Simulation summary

Formula  System  Method  Remark  Result
the aqueous cleavage of the Si-Cl bond of Si(OSiH3)3-Cl (a cluster model of SiO2 with leftover Cl) by water  3 further explicit waters, in pure water, direct path with no adduct  ωB97M-V/SMD//B3LYP-D4  this method missed its lab check; the change with temperature is unreliable  Gibbs free energy barrier at 80 °C (largest rise from the reactants or any preceding minimum) 55.6 kJ/mol; log10(k$_{Eyring}$/s⁻¹) per bond at 80 °C in pure water 4.6; Gibbs free energy barrier at 160 °C (largest rise from the reactants or any preceding minimum) 68.9 kJ/mol; log10(k$_{Eyring}$/s⁻¹) per bond at 160 °C in pure water 4.7
the aqueous cleavage of the Ge-H bond of Ge(GeH3)2(OH)-H (a cluster model of germanium) by HF  3 further explicit waters, etchant at 1 mol/L, direct path with no adduct  ωB97M-V/SMD//B3LYP-D4  this method missed its lab check; the change with temperature is unreliable; ωB97M-V's barriers for Ge and SiGe are far above those from measured etch rates  Gibbs free energy barrier at 80 °C (largest rise from the reactants or any preceding minimum) 136.2 kJ/mol; log10(k$_{Eyring}$/s⁻¹) per bond at 80 °C with 1 mol/L etchant -7.3